DFT results

| formula | functional | remark | result |
|---|---|---|---|
| trigonal Mg4Nb2O9(0001) on top of hexagonal BN(0001) | r2SCAN+rVV10 | - | work of interfacial separation 0.541 J/m2; minimum distance across the interface d_min 2.43 Å; interface dipole (ID) 0.528 eV |
| F-43m BeS(110) on Fd-3m MgAl2O4(110) | r2SCAN+rVV10 | - | work of interfacial separation 1.37 J/m2; minimum distance across the interface d_min 1.57 Å; interface dipole (ID) 1.02 eV |
| rhombohedral Ba3As2O8(01-12) on top of tetragonal BaTiO3(110) | r2SCAN+rVV10 | - | work of interfacial separation 1.19 J/m2; minimum distance across the interface d_min 2.59 Å; interface dipole (ID) -0.00150 eV |
| trigonal SnS2(0001) on top of rhombohedral Bi2Te2S(0001) | r2SCAN+rVV10 | - | work of interfacial separation 0.224 J/m2; minimum distance across the interface d_min 3.60 Å; interface dipole (ID) 0.125 eV |
| rhombohedral KLaO2(0001) on top of orthorhombic Sr2SnS4(010) | r2SCAN+rVV10 | - | work of interfacial separation 0.997 J/m2; minimum distance across the interface d_min 2.44 Å; interface dipole (ID) -2.04 eV |
| cubic SrF2(111) on top of tetragonal AgAlSe2(101), fit 2 | r2SCAN+rVV10 | - | work of interfacial separation 0.720 J/m2; minimum distance across the interface d_min 1.74 Å; interface dipole (ID) -1.20 eV |
| cubic Pt(110) on top of cubic Ge(111), fit 4 | r2SCAN+rVV10 | this method failed a lab check: work of separation | work of interfacial separation 3.15 J/m2 |
| Fm-3m Ir(100) on Fm-3m PaAs(100) | r2SCAN+rVV10 | - | work of interfacial separation 4.44 J/m2; minimum distance across the interface d_min 2.55 Å; work function of the film minus that of the substrate 2.55 eV |